Compound  Method  Remark  Activation barrier from the separately adsorbed reactants [eV]
the reaction CH3C(C)C(C)CH3* + O* → CH3C(C)C(C)CH2* + OH* on Ru(0001)  rev-vdW-DF2  this method missed its lab check  1.51